First-principles data

formula; space group; case; method; work function [eV]
ZrHg3(100) surface; No. 221; ZrHg termination above 2 Hg; r²SCAN; 4.0
La2Au3Ga4Al(001) surface; No. 115; half a layer of La termination above Au; r²SCAN; 2.2